A two-dimensional (2D) nanosheet of magnesium vanadium chloride (MgV2Cl6) (#12) (2 layers thick) was studied in rVV10 (remark: not the ground state), where its ionization energy equals 4.89 eV.